DFT results

* BaAu2GeTe4 (space group #23): r2SCAN+SOC volume per atom 34.1 Å³/atom